Computed values

ErV17B36 (erbium vanadium boride) (P6/mmm, #191)
functional: DFT-r2SCAN
E_f: -0.8 eV per atom